DFT results

With r2SCAN+rVV10 shifted to the HSE06 gap, we obtain for CsRb2K2P4 in C2/m an index of refraction at 589 nm for light polarized almost perpendicular to the ac-plane of 2.03, a n at 589 nm along the indicatrix axis 38° from the crystallographic c axis of 2.05 and an index of refraction at 11° to the a-axis for a wavelength of 589 nm of 2.42.

Calculations on Ag1 In1 O5 S1 in C2/c, #15 with r2SCAN shifted to the HSE06 gap yield a refractive index at 589 nm nearly parallel to a* of 1.76, a n at 589 nm along the indicatrix axis 4° from the crystallographic c axis of 1.82 and a refractive index n_b at 589 nm of 1.83.

With r2SCAN+rVV10 shifted to the HSE06 gap, we obtain for Ag1 Bi5 Sr8 in I-4, #82 a refractive index at 589 nm (E ⊥ c) of 3.66 and a refractive index along the c axis at 589 nm of 3.14.

Calculations on Br6 H2 Re1 in P21/c, #14 with r2SCAN+rVV10 shifted to the HSE06 gap yield a refractive index n_b at 589 nm of 2.20, a n at 589 nm along the indicatrix axis 53° from the crystallographic c axis of 2.25 and an index of refraction at 27° to the a-axis for a wavelength of 589 nm of 2.69.